Calculated properties

When one boron atom captured by a single vacancy in Pt (platinum) (Fm-3m, cubic) (B at a site neighboring 5 Pt) is calculated with r2SCAN+rVV10 on rescaled r2SCAN geometries (remark: not checked against measurements; run without spin, though r2SCAN would give the crystal moments), the binding energy E_b between the vacancy and the B interstitial (zero-point vibrations omitted, positive if binding is favourable) is 0.24 eV and the zero-point-corrected vacancy binding energy E_bind of interstitial B (ZPE from r2SCAN, positive when binding is favorable) is 0.25 eV. When B trapped at a vacancy in Rh (Fm-3m) (B next to 5 Rh) is calculated with PBEsol on rescaled r2SCAN geometries (remark: not checked against measurements), the binding energy E_b between the vacancy and the B interstitial (zero-point vibrations omitted, positive if binding is favourable) is 0.78 eV and the zero-point-corrected vacancy binding energy E_bind of interstitial B (ZPE from r2SCAN, positive when binding is favorable) is 0.81 eV. When B trapped at a vacancy in Ir (Fm-3m) (B next to 5 Ir) is calculated with PBEsol on rescaled r2SCAN geometries (remark: not checked against measurements), the binding energy E_b between the vacancy and the B interstitial (zero-point vibrations omitted, positive if binding is favourable) is 1.23 eV and the zero-point-corrected vacancy binding energy E_bind of interstitial B (ZPE from r2SCAN, positive when binding is favorable) is 1.26 eV. We ran PBEsol on rescaled r2SCAN geometries on B bound to the Ni vacancy in Ni₃Si (trinickel silicide) (Pm-3m, cubic) (B coordination: 8 Ni + 4 Si) (remark: not checked against measurements) and found that its binding energy E_b between the vacancy and the B interstitial (zero-point vibrations omitted, positive if binding is favourable) is 1.54 eV and its zero-point-corrected vacancy binding energy E_bind of interstitial B (ZPE from r2SCAN, positive when binding is favorable) is 1.64 eV. When B bound to the Ru vacancy in RuAl (ruthenium aluminide) (Pm-3m, cubic) (B with 7 Ru and 1 Al neighbors, one Al leaving its site to form the antisite Al_Ru) is calculated with PBEsol on rescaled r2SCAN geometries (remark: not checked against measurements), the binding energy E_b between the vacancy and the B interstitial (zero-point vibrations omitted, positive if binding is favourable) is 0.91 eV and the zero-point-corrected vacancy binding energy E_bind of interstitial B (ZPE from r2SCAN, positive when binding is favorable) is 0.99 eV. We ran r2SCAN+rVV10 on rescaled r2SCAN geometries on B trapped at a vacancy in Al (Fm-3m) (B next to 5 Al) (remark: not checked against measurements) and found that its binding energy E_b between the vacancy and the B interstitial (zero-point vibrations omitted, positive if binding is favourable) is 0.20 eV and its zero-point-corrected vacancy binding energy E_bind of interstitial B (ZPE from r2SCAN, positive when binding is favorable) is 0.21 eV. When B bound to the Ni vacancy in NiSi (nickel monosilicide) (Pnma, orthorhombic) (B coordination: 4 Si + 1 Ni) is calculated with PBEsol on rescaled r2SCAN geometries (remark: not checked against measurements), the binding energy E_b between the vacancy and the B interstitial (zero-point vibrations omitted, positive if binding is favourable) is 0.98 eV and the zero-point-corrected vacancy binding energy E_bind of interstitial B (ZPE from r2SCAN, positive when binding is favorable) is 0.97 eV. When B bound to the Al vacancy in CuAl₂ (copper dialuminide) (I4/mcm, tetragonal) (B coordination: 4 Al + 4 Cu) is calculated with r2SCAN (remark: not checked against measurements), the binding energy E_b between the vacancy and the B interstitial (zero-point vibrations omitted, positive if binding is favourable) is 0.55 eV and the E_b of interstitial B to the vacancy (with ZPE, E_b > 0 for attraction) is 0.57 eV. When B bound to the Al vacancy in CoAl (cobalt aluminide) (Pm-3m, cubic) (B coordination: 8 Co + 6 Al) is calculated with RPBE on rescaled r2SCAN geometries (remark: not checked against measurements; run without spin, though r2SCAN would give the crystal moments), the binding energy E_b between the vacancy and the B interstitial (zero-point vibrations omitted, positive if binding is favourable) is 3.77 eV and the zero-point-corrected vacancy binding energy E_bind of interstitial B (ZPE from r2SCAN, positive when binding is favorable) is 3.87 eV. We ran r2SCAN+rVV10 on rescaled r2SCAN geometries on B trapped at a vacancy of Ni in Ni3Al (Pm-3m) (B next to 5 Ni) (remark: not checked against measurements; run without spin, though r2SCAN would give the crystal moments) and found that its binding energy E_b between the vacancy and the B interstitial (zero-point vibrations omitted, positive if binding is favourable) is 0.50 eV and its zero-point-corrected vacancy binding energy E_bind of interstitial B (ZPE from r2SCAN, positive when binding is favorable) is 0.52 eV. We ran r2SCAN+rVV10 on rescaled r2SCAN geometries on B trapped at a vacancy in Cu (Fm-3m) (B next to 12 Cu) (remark: not checked against measurements) and found that its binding energy E_b between the vacancy and the B interstitial (zero-point vibrations omitted, positive if binding is favourable) is 1.26 eV and its zero-point-corrected vacancy binding energy E_bind of interstitial B (ZPE from r2SCAN, positive when binding is favorable) is 1.35 eV. We ran PBEsol on rescaled r2SCAN geometries on B bound to the Al vacancy in NiAl (nickel monoaluminide) (Pm-3m, cubic) (B coordination: 8 Ni + 6 Al) (remark: not checked against measurements; the lone vacancy reconstructs, with one Ni atom moved from its own site to a site of Al) and found that its binding energy E_b between the vacancy and the B interstitial (zero-point vibrations omitted, positive if binding is favourable) is 2.88 eV and its zero-point-corrected vacancy binding energy E_bind of interstitial B (ZPE from r2SCAN, positive when binding is favorable) is 2.97 eV. We ran PBEsol on rescaled r2SCAN geometries on B bound to the Al vacancy in AlCTi₂ (P6₃/mmc, hexagonal) (B coordination: 4 Al + 4 Ti) (remark: not checked against measurements) and found that its binding energy E_b between the vacancy and the B interstitial (zero-point vibrations omitted, positive if binding is favourable) is 0.90 eV and its zero-point-corrected vacancy binding energy E_bind of interstitial B (ZPE from r2SCAN, positive when binding is favorable) is 0.93 eV. We ran RPBE on rescaled r2SCAN geometries on B trapped at a vacancy of Ti in TiSi (Pnma) (B next to 3 Si and 6 Ti, host Si displaced off the lattice sites) (remark: not checked against measurements) and found that its binding energy E_b between the vacancy and the B interstitial (zero-point vibrations omitted, positive if binding is favourable) is 1.12 eV and its zero-point-corrected vacancy binding energy E_bind of interstitial B (ZPE from r2SCAN, positive when binding is favorable) is 1.14 eV. When B bound to the Os vacancy in AlOs (Pm-3m, cubic) (B with 7 Os and 1 Al neighbors, one Al leaving its site to form the antisite Al_Os) is calculated with PBEsol on rescaled r2SCAN geometries (remark: not checked against measurements), the binding energy E_b between the vacancy and the B interstitial (zero-point vibrations omitted, positive if binding is favourable) is 0.80 eV and the zero-point-corrected vacancy binding energy E_bind of interstitial B (ZPE from r2SCAN, positive when binding is favorable) is 0.88 eV. We ran RPBE on rescaled r2SCAN geometries on B trapped at a vacancy in Ti (P63/mmc) (B next to 12 Ti) (remark: not checked against measurements) and found that its binding energy E_b between the vacancy and the B interstitial (zero-point vibrations omitted, positive if binding is favourable) is 0.80 eV and its zero-point-corrected vacancy binding energy E_bind of interstitial B (ZPE from r2SCAN, positive when binding is favorable) is 0.87 eV.